Simulation summary

With r²SCAN, we obtain for Sr2Au7Zn in P-4m2 an average Bader volume per Sr atom of 18.6 Å3, an average Bader volume per Au atom of 24.3 Å3 and an average Bader volume per Zn atom of 15.3 Å3.
Calculations on tetragonal lithium ytterbium fluoride with r²SCAN yield an average Bader volume per Li atom of 3.0 Å3, an average Bader volume per Yb atom of 11.4 Å3 and an average Bader volume per F atom of 13.7 Å3.